First-principles data

r2SCAN meta-GGA run on clean Si(100)-p(2×2) (buckled dimers) + 3.4 HBr/nm², recoil ejection of Br from the surface, kick along the outward normal to the Br atom, which has 1 Br-Si bond to the surface and is outermost, 1.18 nm² cell at 0 K (remark: Bader's method divides the host's own bonds unreliably) finished: mean partial charge from Bader analysis on the silicon attached to it before momentum transfer = 0.52 e
r²SCAN on r²SCAN+rVV10 geometries run on clean MgO(100) slab, C atom (bonded to 3 H and N; one of 8 alike) of intact adsorbed Ti(NMe2)4, coverage 0.71 per nm² finished: Bader charge on C in the ground state = 0.48 e, Q_Bader of C (final state, incl. core-hole charge) = -0.74 e, screening electrons gained by the adsorbate with the core hole (Bader count, which overstates charge transfer) = 0.15, highest minus lowest initial-state C 1s core-level shift (CLS) among like atoms = 0.28 eV
r2SCAN meta-GGA run on amorphous ternary oxide containing indium and gallium in a mole ratio of 1 to 2, In atom (bonded to 6 O; 2.70 Å from the defect) at an O vacancy holding two H (charge +2; as one H on metal and a hydroxyl; the missing O was bonded to 1 In and 2 Ga; nearest metals Ga at 1.8 Å, In at 2.1 Å, Ga at 2.2 Å, In at 3.3 Å and Ga at 3.6 Å) (remark: such values missed their lab check, which had only other elements; a learned potential made the glass; the structure isn't a minimum in HSE06) finished: ¹¹⁵In quadrupole coupling C_Q (eQV_zz/h) = -157 MHz, electric field gradient asymmetry parameter = 0.72
r2SCAN meta-GGA run on Y,Gd-codoped t-HfO2 (P42/nmc) with 6.25% Y and 6.25% Gd on the cation sublattice and 3.12% of O sites vacant for charge compensation, stress-free, one quasi-random Hf28Y2Gd2O62 cell (remark: the same calculation in r2SCAN+rVV10 missed its lab check; the tetragonal cell is distorted, and is tetragonal only on average) finished: mean static k value at fixed strain = 34.4, smallest eigenvalue of the static εr tensor at zero strain change = 30.1, median principal value of the static relative permittivity tensor, constant strain = 31.3, largest principal static dielectric constant at fixed strain = 41.7
r²SCAN + Boltzmann transport with electron-phonon scattering run on hexagonal tungsten carbide (remark: this method missed its lab check on Hall coefficients for a constant mean free path) finished: weak-field ordinary Hall coefficient at 295 K with the magnetic field along the a axis = 13.5 ×10⁻¹⁰ m³/C, ordinary weak-field Hall coefficient at 295 K with the field along the c axis (negative for electron-like carriers) = 21.1 ×10⁻¹⁰ m³/C, orientation-averaged normal Hall coefficient at 295 K (low field, negative for n-type conduction) = 16.0 ×10⁻¹⁰ m³/C, μ_Hall (295 K, e-ph scattering only, from direction-averaged quantities) = 130 cm²/(V s)
PW6B95-D3(BJ)//ωB97X-D3(BJ) run on gas-phase ligand exchange between PtCl2(CO)2 and BH3 to form PtHCl(CO)2 and BH2Cl (remark: not checked against measurements) finished: ΔH‡ (298 K, singlet path, vs. separated reactants) = -21.2 kJ/mol
rev-vdW-DF2 run on elementary step CCCC* → CCC* + C* on the silicon-terminated (011) surface of IrSi (indexed with b < a < c) (remark: the barrier may be too low, as DFT didn't follow the whole path) finished: length of the breaking C-C bond at the TS = 2.37 Å, magnitude of the TS imaginary frequency with the slab atoms held fixed = 219 cm^-1, q_Bader(ads) at the TS = -1.99 e, zero-point vibrational energy correction to the forward reaction barrier = -0.07 eV
transition-state theory on rev-vdW-DF2//r²SCAN+rVV10 run on bare Ru(0001) slab, reaction Ru(dmbd)(CO)3 → Ru(dmbd)(CO)3* (between the inhibitors; Ru(dmbd)(CO)3 = tricarbonyl(2,3-dimethylbutadiene)ruthenium) at a full inhibitor layer of (dimethylamino)trimethylsilane (bound by SiMe3(NMe2) → SiC5H14N* + ½ H2; 1.9 per nm²), 1.57 nm² cell, gas at 10 Pa (remark: not checked against measurements; from a constrained structure, not a true saddle; the inhibitors move aside, over an unknown barrier; the top may be a constrained point on the way into the layer; with estimated vibrations) finished: log10(k/s⁻¹) from the adsorbed state at 250 °C = -2.1
r2SCAN meta-GGA run on 4H-SiC [P63mc], Er on Si's site, 4H polytype, quasi-cubic (k) Si site, charge -1 finished: distance of the erbium atom from its nominal lattice position = 0.05 Å
ωB97M-V//PBE0-D3(BJ) run on gaseous NiCl2(tmeda), tmeda: tetramethylethylenediamine finished: energy of the BS singlet above the triplet = 70.3 kJ/mol
HSE06 on r²SCAN+rVV10 geometries run on titanium-doped ZrO2 in the polar Pca2_1 phase, Ti on 6.25% of cation sites, clamped to the polar phase's (001) plane at -2% biaxial strain, in its own lowest orientation, one quasi-random Zr30Ti2O64 cell (remark: not checked against measurements) finished: film energy relative to the polar orthorhombic phase (Pca2_1) film = -17.6 meV per formula unit
DFT (PBEsol) run on β-gallia [C2/m], interstitial As (As_i) diffusion, path: the lowest for long-range travel along one line, charge +3 (remark: not checked against measurements) finished: migration barrier Em = 0.57 eV